Calculated properties

α-cristobalite SiO2(101) surface with 4.9 single silanol groups per nm², band of the umbrella of CH3 bonded to Si (3 modes per cell) at the reacting site before the step O-SiMe3* + InMe3 → O-InMe2* + SiMe4 (earlier: SiMe3(NMe2) binds at O-H and loses NMe2 as HNMe2), 1.6 nm² per periodic cell | PBEsol (remark: not checked against measurements) | infrared band strength per cell for out-of-plane polarisation: 19 km/mol